{"compound": "SnBeCu2S4", "space_group": "I-4", "method": "r2SCAN", "magnetic moment [μB/atom]": 0.00}
{"compound": "Ca4N2HBr", "space_group": "R-3m", "method": "r2SCAN", "magnetic moment [μB/atom]": 0.00}
{"compound": "NdZnGa", "space_group": "P63mc", "method": "r2SCAN", "remark": "4f moments left out", "magnetic moment [μB/atom]": 0.00}
{"compound": "Nb4Bi4PbBaO18", "space_group": "Amm2", "method": "HSE06", "magnetic moment [μB/atom]": 0.00}
{"compound": "Zn7Cd16PbSe16S8", "space_group": "Pm", "method": "HSEsol", "magnetic moment [μB/atom]": 0.00}
{"compound": "ZrRh15Co8S32", "space_group": "Cm", "method": "r2SCAN", "remark": "the magnetic order is undecided", "magnetic moment [μB/atom]": 0.09}
{"compound": "InAgZr2", "space_group": "P4/mmm", "method": "r2SCAN", "magnetic moment [μB/atom]": 0.00}
{"compound": "AlRu2Ge", "space_group": "Fm-3m", "method": "r2SCAN", "magnetic moment [μB/atom]": 0.00}
{"compound": "Ni5SbSe2", "space_group": "I4/mmm", "method": "r²SCAN+rVV10", "magnetic moment [μB/atom]": 0.00}
{"compound": "Ga15TlGe8S8", "space_group": "C2", "method": "r²SCANh", "magnetic moment [μB/atom]": 0.00}
{"compound": "PbAg2TeS2", "space_group": "Imm2", "method": "r²SCAN+rVV10", "magnetic moment [μB/atom]": 0.00}
{"compound": "GaHf6Sb2", "space_group": "P-62m", "method": "r2SCAN", "magnetic moment [μB/atom]": 0.00}
{"compound": "ZnEu2Na", "space_group": "P4/mmm", "method": "r²SCAN+rVV10", "magnetic moment [μB/atom]": 0.00}
{"compound": "Ga2PdLu", "space_group": "Cmcm", "method": "PBEsol", "magnetic moment [μB/atom]": 0.00}
{"compound": "GaMn8La18Sb36", "space_group": "C2", "method": "r2SCAN", "remark": "the magnetic order is undecided", "magnetic moment [μB/atom]": 0.59}
{"compound": "Zr31FeN32", "space_group": "Pm-3m", "method": "r2SCAN", "remark": "the magnetic order is undecided", "magnetic moment [μB/atom]": 0.00}
{"compound": "NiRe3", "space_group": "Pm-3m", "method": "r2SCAN", "magnetic moment [μB/atom]": 0.00}
{"compound": "Al4InCuS8", "space_group": "F-43m", "method": "r2SCAN", "magnetic moment [μB/atom]": 0.00}
{"compound": "Hf2SiSe2", "space_group": "R-3m", "method": "r²SCAN+rVV10", "magnetic moment [μB/atom]": 0.00}
{"compound": "ScLu3S6", "space_group": "R3", "method": "r2SCAN", "magnetic moment [μB/atom]": 0.00}
{"compound": "TlAg7Ga8O16", "space_group": "C2/m", "method": "r²SCANh", "magnetic moment [μB/atom]": 0.00}
{"compound": "Mg2Ni3Si", "space_group": "R-3m", "method": "r2SCAN", "magnetic moment [μB/atom]": 0.00}
{"compound": "Be4TeO7", "space_group": "F-43m", "method": "HSE06", "magnetic moment [μB/atom]": 0.00}
{"compound": "SnTlS3", "space_group": "P-1", "method": "r2SCAN", "magnetic moment [μB/atom]": 0.00}